First-principles data

harmonic transition-state theory on r2SCAN+rVV10//rev-vdW-DF2 gives CCHCO* → CHC* + CO* on Ir(100) (remark: the same calculation in rev-vdW-DF2 missed its lab check on barriers) a base-10 logarithm of the forward reaction rate constant in s⁻¹ at 200 °C of 11.3, a base-10 logarithm of the forward reaction rate constant in s⁻¹ at 300 °C of 11.6, a base-10 logarithm of the forward reaction rate constant in s⁻¹ at 400 °C of 11.9 and a common logarithm of the rate constant of the back reaction in s⁻¹ per site, at 300 °C and unit coverages of -1.8.
PBE0-D3(BJ)/SMD//B3LYP-D4 gives the aqueous cleavage of the Si-Ge bond of Si(GeH3)(OH)2-GeH3 (a cluster model of SiGe) by OH⁻ (4 further explicit waters, etchant at 1 mol/L, associative path) (remark: this method missed its lab check; ωB97M-V's barriers for Ge and SiGe are far above those from measured etch rates) a ΔG‡ at 25 °C (maximum rise in G from the reactants or any prior minimum) of 62.1 kJ/mol and a log10 of the pseudo-first-order Eyring rate constant per bond in s⁻¹ at 25 °C and 1 mol/L etchant of 1.9.
PBEsol on rescaled r2SCAN geometries predicts that a free-standing 0.36 nm thick (110) film of Al2Sc in Fd-3m (3 atomic layers, both faces Al-terminated) (remark: not checked against measurements) has an energy ΔE above the bulk crystal at T = 0 K with Al metal as the reservoir for atoms in excess of stoichiometry of 0.960 eV atom⁻¹ and a surface energy per nominal area at 0 K (excess atoms referenced to Al metal) of 1.53 J/m^2.
optB86b-vdW on r2SCAN geometries gives the Nb_Ta defect in TaB₂ in P6/mmm (remark: not checked against measurements) a dissolution energy of Nb with elemental bulk Nb and Ta as reference states of -0.28 eV.
DD-r2SCAN + one-dimensional multiphonon theory with HSE06 coupling predicts that Ga on P's site in zinc-blende GaP in F-43m (net spin 2 μB at charge 0 and 1 μB at charge -1) (remark: the spin is unsure; the carrier changes its orbital on the way; from an extrapolated curve; other routes probably dominate; such values missed their lab check badly, and real capture can be far faster) has a hole capture cross section by direct multiphonon emission at 300 K for the defect in charge state -1 of 4.7e-19 cm².
rev-vdW-DF2//r2SCAN+rVV10 gives the reaction O-H* + O-GaMe2* → (O)2GaMe* + CH4 (later ligand exchange; following O-H* + GaMe3 → O-GaMe2* + CH4; the grafted Ga is bonded to one O and one OH of the surface) on hydroxylated bixbyite In₂O₃(111) with 3.4×10¹⁴ cm⁻² bridging OH groups (1.78 nm² simulation cell) (remark: not checked against measurements) a reaction energy to the separated products at the best site found of 0.34 eV.
r2SCAN-D4/SMD//B3LYP-D4 predicts that the cleavage of the Si–O bond by aqueous HF₂⁻ in the SiF₃-OSiH₃ cluster model of SiO₂ (2 additional explicit water molecules, 1 M etchant, associative mechanism) (remark: this method missed its lab check; rough, as its top isn't a saddle) has a ΔG‡ at 25 °C (maximum rise in G from the reactants or any prior minimum) of 23.7 kJ/mol and a log10 of the pseudo-first-order Eyring rate constant per bond in s⁻¹ at 25 °C and 1 mol/L etchant of 8.6.
B3LYP-D4/C-PCM predicts that the second transition state in the aqueous cleavage of the Si-O bond of Si(OSi(OH)3)2(OH)-OSi(OH)3 (a cluster model of SiO2) by water (helped by H3PO4) (3 further explicit waters, etchant at 1 mol/L, associative path; at this point: H transfer) has a Si(central)–O(leaving) bond length of 1.812 angstrom and an imaginary frequency magnitude of 613 cm⁻¹.
harmonic transition-state theory on RPBE//rev-vdW-DF2 gives the step 1,3-cyclohexadiene* → cyclo[CH₂CHCHCHCHCH]* + H* on Rh(111) bearing a precoverage of 3.0 CH₂CHCH₂ per nm² (1.01 nm² cell, chd: 1,3-cyclohexadiene) (remark: the layer rearranges into a higher form than its reference, and a lower one may exist; the barrier may be too high, as the path starts above the reactants' lowest state; may be too fast, as any rise to the separated fragments isn't counted; the reactant is unbound in this method, so this means little) a base-10 logarithm of the forward reaction rate constant in s⁻¹ at 200 °C of 8.6, a base-10 logarithm of the forward reaction rate constant in s⁻¹ at 300 °C of 9.5 and a base-10 logarithm of the forward reaction rate constant in s⁻¹ at 400 °C of 10.0.
PBEsol on HSE06 geometries gives Ta on Al's site in α-Al2O3 in R-3c (charge 0, spin 1, about C3 symmetry, nucleus: Al with 6 O at 1.84 to 1.98 Å, 3.57 Å from the atom with the most spin, mean of 3 alike) (remark: the isotropic part lacks core polarization) an isotropic hyperfine parameter a for ²⁷Al of 13.8 MHz and a ²⁷Al anisotropic hyperfine constant b (A∥ = a + 2b) of 0.76 MHz.
hybrid DFT (HSE06) predicts that the Cr_B defect in BN in F4̄3m (charge 0, spin 3/2, about C2v symmetry, nucleus: N with 3 B at 1.49 to 1.53 Å and 1 Cr at 1.81 Å, 1.81 Å from the atom with the most spin, mean of 2 alike) has an isotropic hyperfine parameter A_iso of ¹⁴N of -1.40 MHz, an axial part b of the ¹⁴N hyperfine interaction (A∥ = a_iso + 2b) of 1.10 MHz, a ¹⁴N nuclear quadrupole coupling constant of -2.53 MHz, an asymmetry parameter η of 0.11, an integrated spin magnetization in the atom's Voronoi volume of 0.052 electrons and a spin-up minus spin-down s occupation in the atom's PAW sphere of -0.002 electrons.
HSE06 on r2SCAN geometries predicts that a Zn atom (bonded to 4 O at 1.90 to 2.15 Å) in non-crystalline In-Zn oxide of metal composition In:Zn = 1:2 (non-defective cell, melt-quench realization 5) (remark: such values missed their lab check; a learned potential made the glass) has a ⁶⁷Zn C_Q of 29.9 MHz.
RPBE on rescaled r2SCAN geometries gives a pair of substitutional silicon (replacing aluminum) and interstitial hydrogen atoms in Al in Fm3̄m (108-atom host supercell) (remark: not checked against measurements) a binding energy E_b in the most energetically favorable arrangement identified (positive values indicate attraction) of 0.005 eV.
PBE0-D3(BJ)//ωB97X-D3(BJ) predicts that the gas-phase abstraction MoCl4 + SiCl3 → MoCl3 + SiCl4 (remark: the same calculation in ωB97M-V missed its lab check on activation energies) has a ΔH‡(298 K) from separated reactants on the quartet surface of -18.0 kJ/mol.
RPBE predicts that diffusion of the pair of substitutional As and a vacancy on Si sites in bulk tetragonal MoSi2 (remark: the same calculation in r2SCAN missed its lab check) has an activation barrier for migration of 0.83 eV.
rev-vdW-DF2//r2SCAN+rVV10 gives the reaction In(CH3)2* → InCH3* + CH3* (decomposition of an adsorbed fragment; the group's CH3 moves to a surface In atom that is bonded to its site, and its In atom bonds to a surface In atom that is bonded to its site) at two bonded surface atoms (In-CH3 and P-In(CH3)2) on otherwise unpassivated InP(110) surface (1.47 nm² simulation cell) (remark: not checked against measurements; the surface rearranged as it relaxed) an energy of reaction of 0.04 eV.
DFT (r2SCAN) predicts that an O vacancy near the interface of amorphous La2O3 on amorphous SiO2 (1.2 Å into the amorphous SiO2 from interface 1, total charge 0, reaction: Si-Si + H2 → Si-H + H-Si) (remark: one path at one site in one model; may include a change elsewhere in the stack; only H's modes are counted; not checked against measurements) has a ZPE(TS) − ZPE(initial state), H isotope of 0.042 eV, a zero-point energy correction to the forward activation energy, with deuterium of 0.029 eV, a change in reverse barrier height due to zero-point energy, H case of -0.108 eV, a ΔZPE‡_rev (D) of -0.077 eV, a ZPE correction to ΔE_rxn with ordinary hydrogen (protium) of 0.150 eV and a reaction ZPE change, products minus reactants, with D of 0.106 eV.
rev-vdW-DF2 predicts that the transition state for diffusion of S into the Si-terminated C54-TiSi2(111) surface (axes a < b < c, 1.5 S atoms/nm², between its most stable site on the surface and that up to 2.15 Å deep) (remark: the clean surface is partly reconstructed; the saddle leads to a state with a displaced host atom) has a S height above the topmost atoms of the clean surface of -1.10 angstrom, a shortest d(S–Ti) of 2.24 angstrom, a shortest d(S–Si) of 2.29 angstrom and a net Bader charge of S of -1.26 e.
rev-vdW-DF2//r2SCAN+rVV10 predicts that the etch step (*Si)GeCl3 → *SiCl + GeCl2(g) (GeCl2 leaving; once the site has reacted with 2 Cl2) on chlorine-passivated Si₀.₅Ge₀.₅(100)-2×1 surface with a single Cl bonded to every dimer atom (at the Ge that starts bonded to Cl at 2.18, Cl at 2.18, Cl at 2.20, Cl at 2.77 and Si at 2.53 Å, whose 2.18 Å bond breaks, whose 2.53 Å bond breaks, 1.22 nm² cell) (remark: r2SCAN+rVV10 missed its lab check on barriers; a lower path may exist; includes the strain of a crowded layer; one random arrangement of the alloy) has an activation barrier of 0.28 eV.
DFT-PBEsol gives the band of the Hf-O stretch of OH bonded to Hf and In (mixed with the symmetric In-C stretch of CH3 bonded to In; In-O stretch of OH bonded to Hf and In; one mode per cell) at the reacting site after the step O-H* + InMe3 → O-InMe2* + CH4 on hydroxylated m-HfO₂(1̄11) surface (OH coverage: 2.3 nm⁻² terminal, 2.3 nm⁻² bridging) (slab model with a cell area of 1.3 nm²) (remark: another conformer than in r2SCAN+rVV10; the product may have lower forms) a mean internuclear distance r of the bonds taking part in the stretch of 2.109 angstrom.
r2SCAN+rVV10 predicts that an adsorbed bismuth cluster of 2 atoms on single-layer MoTe₂ (prior to any reaction with the substrate) (remark: this method missed its lab check) has a heaped or upright minus flat-lying energy difference of 0.10 eV.
HISS gives P on the Si site near the interface of SiO₂ on Si(001) (distance from interface 1 into the Si: 7.8 Å) (remark: one site in one model; shallow levels aren't counted) a Fermi-level-independent charge state within the band gap of Si of 1 e.
DD-PBE0 on HSE06 geometries gives Sc on Zr's site next to Y on Zr's site in monoclinic ZrO2 in P21/c (charge -1, spin 1/2, about C1 symmetry, nucleus: Zr with 7 O at 2.06 to 2.29 Å, 4.88 Å from the atom with the most spin) (remark: this charge is never the stable one; the isotropic part lacks core polarization) a ⁹¹Zr dipolar hyperfine term T (A∥ = a_iso + 2T) of -0.49 MHz.
r2SCAN+rVV10 predicts that a Cr adatom on Au(100) has a place-exchange energy with a surface atom of -0.363 eV.
LAK on r2SCAN geometries gives an O atom (bonded to 1 In, 1 Ga and 1 Zn; 3.18 Å from the defect) at an O vacancy holding one H (charge -1; as H on metal; the missing O was bonded to 1 Ga and 2 Zn; nearest metals Zn at 1.6 Å, Ga at 1.6 Å, Zn at 2.6 Å, Zn at 2.7 Å and Zn at 3.4 Å) in amorphous indium gallium zinc oxide with an atomic ratio of In:Ga:Zn = 2:1:1 (remark: such values missed their lab check; a learned potential made the glass; it may ionize in a larger cell; metals trap two of the electrons, and in HSE06 such forms are almost never as stable as charge +1) a nuclear quadrupole coupling constant C_Q of ¹⁷O of 4.03 MHz.
RPBE on r2SCAN+rVV10 geometries gives a short-circuited Mo(110)/wurtzite Al₀.₆₇Sc₀.₃₃N(0001)/Mo(110) capacitor (8 cation planes thick, ordered alloy with zigzag chains of the rarer cation, bcc Mo strained to fit the film, abrupt single-domain model, with 1 N removed and 1 O added for each outermost cation at its top interface, polarized toward the top interface) (remark: not checked against measurements; includes any change in the interface's reconstruction) an uncorrected N-exchange energy of the interface with respect to the stoichiometric interface, N₂ and O₂ at 0 K of -2.75 eV per N replaced.
rev-vdW-DF2 gives the band of the symmetric Si-C stretch of CH3 bonded to Si (one mode per cell) at the reacting site after the step SiMe3(NMe2) → SiMe3* + NMe2* on θ_O = 0.5 ML on Mo(110), threefold hollow sites, (2×1) (slab model with a cell area of 1.1 nm²) (remark: the product may have lower forms) a mean internuclear distance r of the bonds taking part in the stretch of 1.872 angstrom.
RPBE ΔSCF on r2SCAN+rVV10 geometries gives a surface Ti atom (bonded to 3 N, and to 2 F of the adsorbate; 0.9 Å above the adsorbate-free surface's top heavy atom) beside reacted SF6 (split into F4S (with no bond to the surface) and 2 × F (on Ti)) on NH-terminated TiN(111) (1 ML of NH on the sites of the next N layer) (1.08 nm⁻² coverage) (remark: its lab check passed, but had no case like this; an idealized termination; other products may be lower) a Ti 2p3/2 binding energy shift relative to the substrate peak of 1.29 eV.
r2SCAN+rVV10 gives the etch step (*C)3CH + CH3(g) → (*C)3C• + CH4(g) (CH3• taking H) on diamond(111), with one H on each top C atom (0.88 nm² cell) (remark: charges from the smooth valence density) an atoms-in-molecules charge on the reacting hydrogen atom in the transition structure of 0.13 e.
hybrid DFT (HSE06) gives the K_Cd defect in Mg₃CdTe₄ in P4̄3m (ordered phase of the alloy) (remark: spin-orbit coupling matters here, and is left out; not converged with the cell's size; a lower state may be missing; the host's gap may be too narrow; not checked against measurements) an ε(0/-1) − E_v of 0.54 eV and an E_c − ε(0/-1) of 2.21 eV.
PBEsol on HSE06 geometries predicts that F on O's site next to N on O's site in ZrSiO4 in I41/amd (charge +1, spin 1/2, about Cs symmetry, nucleus: O with 1 Si at 1.63 Å and 2 Zr at 2.12 to 2.33 Å, 2.99 Å from the atom with the most spin, mean of 2 alike) has a ¹⁷O Fermi contact term of -3.03 MHz, an anisotropic part b of the ¹⁷O hyperfine interaction (A∥ = a_iso + 2b) of -2.78 MHz, a nuclear quadrupole coupling constant of ¹⁷O of -2.59 MHz and an integrated spin magnetization in the atom's Voronoi volume of 0.017 electrons.
r2SCAN on HSE06 geometries predicts that Ti on Al's site next to Y on Al's site in wurtzite AlN in P63mc (charge 0, spin 1/2, about Cs symmetry, nucleus: N with 3 Al at 1.90 to 1.92 Å, 1 Ti at 2.05 Å and 1 Y at 2.90 Å, 2.05 Å from the atom with the most spin) has a ¹⁴N nuclear quadrupole coupling constant of -0.62 MHz and an integrated spin magnetization in the atom's Voronoi volume of 0.037 electrons.